Compound	Symmetry	System	Method	Remark	⁶⁹Ga principal hyperfine coupling constant (smallest in magnitude) [MHz]	Intermediate-magnitude principal value of the ⁶⁹Ga hyperfine tensor [MHz]	Largest-magnitude principal value of the ⁶⁹Ga hyperfine tensor [MHz]
wurtzite GaN	P6_3mc	P-on-N substitution adjacent to a vacant N site, charge 0, spin 1/2, about Cs symmetry, nucleus: Ga with 2 N at 1.96 Å, 1 P at 2.26 Å and 1 Ga at 2.65 Å, 3.15 Å from the atom with the most spin	HSE06 hybrid DFT	the isotropic part lacks core polarization	955	956	1056
beta-Ga2O3	C2/m	Ti-on-Ga substitution adjacent to a vacant Ga site, charge 0, spin 1, on the Ga site with 4 O at a mean 1.84 Å and the Ga site with 4 O at a mean 1.84 Å, about C2h symmetry, nucleus: Ga with 4 O at 1.83 to 1.86 Å, 4.28 Å from the atom with the most spin, mean of 2 alike	HSE06 hybrid DFT	the isotropic part lacks core polarization	-1.71	-2.11	-2.22